Computed values

BaTeS2 (Imm2) by r2SCAN+rVV10 and r2SCAN → mean longitudinal polar phonon 22 meV
Gd2SiO5 (P21/c) by DFT-r2SCAN → mean on site force constant (Gd) 216 N/m, mean on site force constant (Si) 748 N/m, mean on site force constant (O) 255 N/m
La3AsS6 (Cmc2_1), free holes by HSE06 with spin–orbit coupling → Seebeck coefficient at 600 K (doping 1e+18 per cm³) 685 μV/K, Seebeck coefficient at 600 K (doping 1e+19 per cm³) 486 μV/K, Seebeck coefficient at 600 K (doping 1e+20 per cm³) 289 μV/K, Seebeck coefficient at 600 K (doping 1e+21 per cm³) 99 μV/K
YSi3N5 (P2_12_12_1), at 600 kelvin by DFT-r2SCAN → frequency below which heat is carried in 100 nm grains (50%) 99 cm-1, frequency below which heat is carried in 100 nm grains (90%) 541 cm-1